Simulation summary

DFT-PBEsol predicts that a (010) slab of RbO2F2 [C2/m, No. 12] (4.4-Å-thick slab) (remark: doubtful: the cells may differ in a second way, such as a distortion that only some of them made, so their differences needn't come from the stated change) has a work function of 5.56 eV. DFT-PBEsol gives a (100) slab of In4AlP4As [I-4m2, No. 119] (6.2-Å-thick slab) an IP of 5.08 eV. DFT-r2SCAN gives a neutral V_P center (site 1 of 6) in ordered NbAs0.25P0.75 [Pm, No. 6] (32-atom host supercell) a calculated E_LUMO − E_HOMO of 0.000 eV. DFT-HSE06 predicts that a Cd_Zn center in ZnSeO3 [Pnma, No. 62] (1 out of 8) has a calculated largest energy gap near the Fermi level of 5.048 eV and a calculated E_LUMO − E_HOMO of 5.048 eV. DFT-PBEsol gives Au substituting for Zr in Ruddlesden-Popper Ba2ZrO4 [I4/mmm] (1 in 5) a total magnetization of the cell of 1 μB and a largest single-site spin moment (m_max) of 0.368 μB. DFT-HSE06 predicts that VP4 [C2/m, No. 12] has an average DOS within approximately ±0.2 eV of the Fermi level of 0.242 states/eV per atom. DFT-r2SCAN gives a neutral V_O center (site 1 of 4) in NaNpCO5 [Pmn2_1, No. 31] (relative to the pure elements, supercell of 32 atoms) (remark: doubtful: it includes the strain energy of another functional's geometry) an E_form of 4.54 eV. DFT-PBEsol gives a (110) slab of YScAuAg [P4mm, No. 99] (7.3-Å-thick slab) a surface energy σ of 1.19 J/m2.